1. amorphous HfO2 with 6.7×10¹⁴ OH/cm², reaction O-H* + MoF6 → O-MoF5* + HF (with that O pulled off the surface), 1.19 nm² cell: r2SCAN+rVV10 (remark: not checked against measurements; one patch of a glass that a learned potential made; other bonds change too) reaction energy (from the separated reactants to the adsorbed products) -2.01 eV, reaction energy (from the separated reactants to the separated products) -1.24 eV, desorption energy of the gaseous product 0.77 eV
2. surface reaction CH2CHCHCO(ads) + O(ads) → CHCHCHCO(ads) + OH(ads) on Rh(211): optB88-vdW//rev-vdW-DF2 (remark: not checked against measurements) reaction energy (each species adsorbed separately) -0.16 eV
3. elementary step CH2OH* → CHOH* + H* at the Ni/Si-terminated (111) surface of NiSi: r2SCAN+rVV10//rev-vdW-DF2 (remark: not checked against measurements) reaction energy (each species adsorbed separately) -0.09 eV
4. CH3C(CH)C(CH2)(CH3)O(ads) → CH3C(C)C(CH2)(CH3)O(ads) + H(ads) on the Ru(0001) surface: RPBE//rev-vdW-DF2 (remark: not checked against measurements) reaction energy (each species adsorbed separately) -0.55 eV
5. Cu(111) (clean surface), reaction Si(nPr)Cl3 → Si(nPr)Cl2* + Cl* (Si(nPr)Cl3 = trichloro(propyl)silane), 0.88 nm² cell: RPBE//r2SCAN+rVV10 (remark: not checked against measurements) reaction energy (from the separated reactants to the adsorbed products) 0.59 eV
6. Si(100) (2×1) reconstructed surface with every dimer atom capped by one H, reaction AcOH → OAc* + H* (by O-H scission, opening one of the surface's Si-Si bonds; AcOH = acetic acid), 1.18 nm² cell: optB88-vdW//r2SCAN+rVV10 (remark: not checked against measurements) reaction energy (from the separated reactants to the adsorbed products) -0.92 eV
7. reaction SiH4* + Br* → SiH3* + HBr* on Si-terminated C54-TiSi2(111) precovered with 8.8 Br per nm², 1.36 nm² cell: r2SCAN+rVV10//rev-vdW-DF2 (remark: not checked against measurements; the surface itself rearranges; the layer rearranges into a lower form than its reference; an adsorbed state may be short-lived; the layer has a lower arrangement that the search missed; the search may have missed a lower arrangement of the layer; may include a further rebuilding of the surface; the layer is metastable) reaction energy (each species adsorbed separately) 1.50 eV
8. Cu2O(100) surface bearing 5.6 bridging OH groups per nm², representing the native oxide of copper, reaction O-H* + HfCp(NMe2)3 → O-Hf(C5H5)(NMe2)2* + HNMe2 (HfCp(NMe2)3 = (cyclopentadienyl)tris(dimethylamido)hafnium), 1.43 nm² cell: HSE06-D3(BJ)//r2SCAN+rVV10 (remark: not checked against measurements) reaction energy (from the separated reactants to the adsorbed products) -1.86 eV, reaction energy (from the separated reactants to the separated products) -1.78 eV, desorption energy of the gaseous product 0.09 eV
9. Pt(111) (clean surface), reaction MoO2Cl2 → MoO2Cl* + Cl* at a full inhibitor layer of acetylacetone (enol) (bound by Hacac → C5H7O2* + ½ H2; 2.4 per nm²), 1.67 nm² cell: rev-vdW-DF2//r2SCAN+rVV10 (remark: not checked against measurements; the inhibitors move aside, over an unknown barrier) reaction energy (from the separated reactants to the adsorbed products) -0.60 eV
10. Ge(001)-2x1:H, reaction H(g) + H* → H2(g) (abstraction by a radical) at a surface Ge atom, 2.56 nm² cell: HSE06-D3(BJ)//r2SCAN+rVV10 with a CCSD(T) cluster correction (remark: not checked against measurements) reaction energy (from the separated reactants to the separated products) -1.43 eV, reaction energy (from the separated reactants to the adsorbed products, before desorption) -1.46 eV, desorption energy of the gaseous product 0.03 eV
11. CH3N* → CH3* + N* step on the Ni-terminated δ-Ni2Si(100) slab (axes b < a < c): optB88-vdW//rev-vdW-DF2 (remark: not checked against measurements) reaction energy (each species adsorbed separately) 0.44 eV
12. surface reaction CH3CH2C(O)CHCHCCH(ads) + O(ads) → CH3CHC(O)CHCHCCH(ads) + OH(ads) on Mo(110): RPBE//rev-vdW-DF2 (remark: not checked against measurements) reaction energy (each species adsorbed separately) 1.01 eV
13. the reaction Ta(CH3O)* + H* → Ta* + CH3OH* on N-terminated ε-TaN(10-11): rev-vdW-DF2 (remark: this method puts whole depositions too far uphill) reaction energy (each species adsorbed separately) 2.29 eV
14. amorphous Al2O3 with 7.2×10¹⁴ OH/cm², reaction C4H4N* + H2 → pyrrole + H* at a full inhibitor layer of pyrrole (bound by pyrrole + OH* → C4H4N* + H2O; 2.7 per nm²), 1.11 nm² cell: rev-vdW-DF2//r2SCAN+rVV10 (remark: r2SCAN+rVV10 missed its lab check on layers' densities and losses; one patch of a glass that a learned potential made; the slab has a lower form) reaction energy (from the separated reactants to the adsorbed products) 0.86 eV, reaction energy (from the separated reactants to the separated products) 1.50 eV, desorption energy of the gaseous product 0.64 eV
15. elementary step CH3C(N)NH* → CH3C(N)N* + H* at the Al/Co-terminated (110) surface of CoAl: optB88-vdW//rev-vdW-DF2 (remark: not checked against measurements) reaction energy (each species adsorbed separately) -0.27 eV
16. CCHCHCCCH2CC(ads) → CCHCHCCCHCC(ads) + H(ads) on the Ir(211) surface: RPBE//rev-vdW-DF2 (remark: not checked against measurements) reaction energy (each species adsorbed separately) 0.23 eV
17. W(110) (clean surface), reaction Hf(NO3)4 → HfN4O12* (with its ring open) at a full inhibitor layer of bis(dimethylamino)dimethylsilane (bound by SiMe2(NMe2)2 → SiC4H12N* + C2H6N*; 1.3 per nm²), less one molecule per cell,, 1.48 nm² cell: rev-vdW-DF2//r2SCAN+rVV10 (remark: not checked against measurements; a product has no bond to the surface, and might desorb; other bonds change too) reaction energy (from the separated reactants to the adsorbed products) -17.50 eV
18. (111) surface of gold carrying 0.9 F per nm² on the terrace, etch step *AuF2 + *F → AuF3(g) (the Au is an adatom, and takes F from the terrace), 1.16 nm² cell: r2SCAN+rVV10 (remark: not checked against measurements) reaction energy (to the separated products) 3.83 eV, reaction energy (to the adsorbed products, before desorption) 0.76 eV, desorption energy of the gaseous product 3.07 eV
19. elementary step SiHF3* → SiHF2* + F* at the Co/Si-terminated (100) surface of CoSi: rev-vdW-DF2 (remark: not checked against measurements) reaction energy (each species adsorbed separately) 0.30 eV
20. the reaction CHNH* → CNH* + H* on Si-terminated CoSi2(111): RPBE//rev-vdW-DF2 (remark: not checked against measurements) reaction energy (each species adsorbed separately) 0.32 eV
21. the reaction CH3OH* → CH3O* + H* on Si-terminated tetragonal MoSi2(112): rev-vdW-DF2 (remark: not checked against measurements) reaction energy (each species adsorbed separately) -1.33 eV
22. (0001) surface of LaF3, ligand transfer F* + SiCl4 → Cl* + SiFCl3, which hands Cl to a top La atom (originally bonded to 9 F; already with 2 Cl in place of as many F), 1.33 nm² cell: r2SCAN+rVV10 (remark: not checked against measurements; other bonds change too) reaction energy (from the separated reactants to the separated products) -0.59 eV, reaction energy (from the separated reactants to the adsorbed products, before desorption) -1.26 eV, desorption energy of the gaseous product 0.67 eV
23. SiOCH, modeled as methylated amorphous SiO2 with 2.8 Si-CH3 and 1.4 OH per nm², reaction O-[C3H9Si]* + RuCp2 → O-Ru(C5H5)* + [C3H9Si]C5H5 (RuCp2 = bis(cyclopentadienyl)ruthenium) at a full inhibitor layer of (dimethylamino)trimethylsilane (bound by SiMe3(NMe2) + H* → SiC3H9* + C2H7N; 0.7 per nm²), 1.45 nm² cell: HSE06-D3(BJ)//r2SCAN+rVV10 (remark: not checked against measurements; one patch of a glass that a learned potential made; the slab may have a lower form) reaction energy (from the separated reactants to the adsorbed products) 2.73 eV, reaction energy (from the separated reactants to the separated products) 3.53 eV
24. elementary step Al(CH3)I2* → AlI2* + CH3* on Al-terminated γ-phase TiAl(110): rev-vdW-DF2 (remark: this method puts whole depositions too far uphill) reaction energy (each species adsorbed separately) 0.18 eV
25. bare a-InGaZnO4 slab, etch step (*F)2(*O)2(*OH)GaF → the surface without it + GaF3(g) (GaF3 leaving; once the site has reacted with 3 HF), 1.16 nm² cell: ωB97M-V//r2SCAN+rVV10 (remark: not checked against measurements; one patch of a glass that a learned potential made; other bonds change too) reaction energy (to the separated products) 3.46 eV
26. otherwise adsorbate-free Si(001)-(2×1), reaction GeH3* → GeH2* + H* (decomposition of an adsorbed fragment; the group's H moves to a surface Si atom that is three or more bonds from its site, and its Ge atom bonds to a surface Si atom that is two bonds from its site) at the two atoms of one dimer (Si-GeH3 and Ge-H), 2.36 nm² cell: HSE06-D3(BJ)//r2SCAN+rVV10 (remark: not checked against measurements; a bare dimer is flat rather than buckled in some state) reaction energy (to the product, at the best site found) -0.97 eV
27. Mo(NH3)F2* → Mo(NH2)F2* + H* on the Mo/N-terminated β-Mo2N(001) surface: optB88-vdW//rev-vdW-DF2 (remark: this method puts whole depositions too far uphill) reaction energy (each species adsorbed separately) -0.45 eV
28. adsorbed WCl6 + adsorbed H → adsorbed WCl5 + adsorbed HCl on Si-terminated tetragonal WSi2(112): optB88-vdW//rev-vdW-DF2 (remark: this method puts whole depositions too far uphill) reaction energy (each species adsorbed separately) 0.42 eV
29. clean TiN(100), reaction Ru(tmm)(CO)3 → Ru(tmm)(CO)2* + CO* (Ru(tmm)(CO)3 = tricarbonyl(trimethylenemethane)ruthenium) at a full inhibitor layer of trichloro(propyl)silane (bound by Si(nPr)Cl3 → SiC3H7Cl2* + Cl*; 1.7 per nm²), 1.78 nm² cell: r2SCAN+rVV10 (remark: not checked against measurements) reaction energy (from the separated reactants to the adsorbed products) -0.60 eV
30. COH* → OH* + C* on Al-terminated Al3Ti(110): rev-vdW-DF2 (remark: not checked against measurements) reaction energy (each species adsorbed separately) -1.27 eV
31. reaction Ni(CH3N(CH3)CH2CHN(CH3)CH3)* → Ni* + CH3N(CH3)CH2CHN(CH3)CH3* on Al/Ni-terminated NiAl(110): optB88-vdW//rev-vdW-DF2 (remark: this method puts whole depositions too far uphill) reaction energy (each species adsorbed separately) 0.44 eV
32. cyclo[C(CH2CH3)(SiI)CHCHCHCH](ads) → cyclo[C(CH2CH3)(Si)CHCHCHCH](ads) + I(ads) over Si-terminated NiSi2 (111): RPBE//rev-vdW-DF2 (remark: not checked against measurements) reaction energy (each species adsorbed separately) -0.08 eV